Simulation summary

In the lab, Mo3C2 (phase not stated) shows a formation enthalpy of -0.133 eV/atom. According to LDA, Mo₃C₂ in R3̄c has a formation energy of -0.15 eV per atom.
According to TM, Ag₃AsS₄ in I4̄2m (remark: doubtful) has a hole mass (harmonic mean over directions) of 0.301 m_e.
According to BLYP, ZrTiAg₂Si₄ in P4mm has a volume of 17.4 Å³ per atom.
At the HSE06 level, Sr₃TiAl₂O₉ in P3̄m1 (under biaxial strain of -0.5% in the (0001) plane) shows a volume of 11.1 Å³ per atom.
According to PBEsol, Hf₅Mo in Cmmm has a volume of 20.4 Å³ per atom.
According to HISS+SOC, Bi₃SbO₂Se₄ in Cm has a theoretical smallest direct gap of 1.132 eV.
At the rev-vdW-DF2 level, Na2In3Br5 in C2/m (remark: doubtful: it includes the strain energy of another functional's geometry) shows a formation energy of -1.28 eV per atom.
At the DD-PBE0+SOC level, KNaCa2Br6 in R3 (on the lattice of KNaSr2Br6) shows a theoretical smallest direct gap of 7.044 eV.
According to PBEsol+DMFT, ZrNbB₄ in Immm has a largest lasting moment of a d shell in the paramagnet of 0.059 μB, a largest instantaneous moment of a d shell of 1.679 μB and a mass enhancement of the quasiparticles of 1.050.
At the HSE06 level, Pt₃ZnGa₂ in P4/mmm shows a theoretical band gap of 0.00 eV.
At the SevenNet-l3i5 (machine-learned potential) level, SrAs3 in C2/m shows a formation energy of -0.59 eV per atom.
According to mBEEF, Cs₂HgIBr₃ in Immm has a formation energy of -1.39 eV per atom.
According to PBEsol, Cu₂MgSiTe₄ in I4̄2m (remark: doubtful) has a mean electron effective mass of 0.10 electron masses.
At the r²SCAN+rVV10+SOC level, HfZr₅Ga₃N₃ in Cm shows a volume of 15.9 Å³ per atom.
At the PET-OMat-S (machine-learned potential) level, Co₂ZnSn in Fm3̄m shows a shear modulus (Hill average) of 47.23 GPa, a Young's modulus (Hill average) of 127.8 GPa, an elastic constant C11 of 169.9 GPa, an elastic constant C12 of 132.4 GPa, an elastic constant C44 of 86.07 GPa and a Poisson's ratio (Hill average) of 0.353.
At the PBEsol level, Cs₂TaOBr₃Cl₂ in Fmm2 shows a hole mass (harmonic mean over directions) of 1.069 m_e, a highest zone-centre vibration of the computed cell of 910.2 cm⁻¹ and an energy of mixing from Cs2TaOCl5 and Cs2TaOBr5 in the I4mm structure of -0.229 meV/atom.